{"formula": "orthorhombic (Pca2_1) Hf0.5Zr0.5O2(001) ferroelectric capacitor with Mo(110) electrodes at zero bias", "case": "8 cation planes thick, ordered alloy, bcc Mo strained to fit the film, abrupt single-domain model, polarization counted from cubic fluorite, with Sr in place of all the outermost cations and 1 O removed for each outermost cation at its top interface, polarized toward the top interface, at the interface that the polarization points away from", "xc": "r2SCAN+rVV10", "remark": "not checked against measurements; the film became distorted at an interface", "areal density of O(film)–Mo(electrode) contacts [per nm²]": 18.9, "minimum distance between O in the film and Mo in the electrode [angstrom]": 2.06, "mean separation of film O and electrode Mo atoms in contact across the interface [angstrom]": 2.18, "areal density of Hf(film)–Mo(electrode) contacts [per nm²]": 12.6, "minimum distance between Hf in the film and Mo in the electrode [angstrom]": 2.96, "mean separation of film Hf and electrode Mo atoms in contact across the interface [angstrom]": 3.44}
{"formula": "a shorted capacitor of polar (Pca21) HfO2 (001) between Mo(110) electrodes", "case": "8 cation planes thick, bcc Mo strained to fit the film, abrupt single-domain model, polarization counted from cubic fluorite, with 1 O added for each outermost cation at its top interface, polarized away from the top interface, at the interface that the polarization points away from", "xc": "r2SCAN+rVV10", "remark": "not checked against measurements", "areal density of O(film)–Mo(electrode) contacts [per nm²]": 36.9, "minimum distance between O in the film and Mo in the electrode [angstrom]": 1.96, "mean separation of film O and electrode Mo atoms in contact across the interface [angstrom]": 2.13, "areal density of Hf(film)–Mo(electrode) contacts [per nm²]": 17.8, "minimum distance between Hf in the film and Mo in the electrode [angstrom]": 3.10, "mean separation of film Hf and electrode Mo atoms in contact across the interface [angstrom]": 3.51}
{"formula": "orthorhombic (Pca2_1) ZrO2(001) ferroelectric capacitor with Mo(110) electrodes at zero bias", "case": "8 cation planes thick, bcc Mo strained to fit the film, abrupt single-domain model, polarization counted from cubic fluorite, with 1/2 O removed and 1/2 N added for each outermost cation at its top interface, polarized away from the top interface, at the interface that the polarization points toward", "xc": "r2SCAN+rVV10", "remark": "not checked against measurements; the film reconstructed here", "areal density of O(film)–Mo(electrode) contacts [per nm²]": 12.5, "minimum distance between O in the film and Mo in the electrode [angstrom]": 2.10, "mean separation of film O and electrode Mo atoms in contact across the interface [angstrom]": 2.18, "areal density of Zr(film)–Mo(electrode) contacts [per nm²]": 28.8, "minimum distance between Zr in the film and Mo in the electrode [angstrom]": 2.79, "mean separation of film Zr and electrode Mo atoms in contact across the interface [angstrom]": 3.24}